{"compound": "C dangling bond (backed by three Si, a C adatom over a second-layer C) near the interface of SiO2 on the polar faces of 4H-SiC", "system": "0.4 Å into the amorphous SiO2 from interface 1, the Si face, (0001), of 4H-SiC against SiO2", "method": "DFT-HSE06", "remark": "one site in one model; this method missed its lab check", "isotropic hyperfine constant a_iso for C1̄3 on the atom carrying the most spin, charge state 0 [MHz]": 221.0}